formula	symmetry	case	functional	remark	result
NdP<sub>5</sub>	P2<sub>1</sub>/m, No. 11	(100) surface plane, terminated by Nd over 3 P	r²SCAN	-	surface energy 0.70 J/m2
NaCa2IO6	P21/c	Na on Ca's site, in equilibrium with the phases into which the crystal would decompose	r²SCAN with HSE06 band edges	further charges may be stable	formation energy with Fermi level in mid gap 0.60 eV
Al<sub>4</sub>(P<sub>2</sub>S<sub>6</sub>)<sub>3</sub>	C2, No. 5	As<sub>S</sub> defect, crystallographic site 4c, frac. coords. [0.08, 0.18, 0.23]	r²SCAN+rVV10 with HSE06 band edges	-	emission width at 300 K (electron capture at charge 0) 0.46 eV
GaAl3N4	Cm	interstitial H, in the growth that favours it most	r²SCAN with HSE06 band edges	-	formation energy with Fermi level at valence band top (charge +1) -0.12 eV; formation energy with Fermi level at valence band top (charge 0) 3.60 eV; formation energy with Fermi level at valence band top (charge -1) 5.82 eV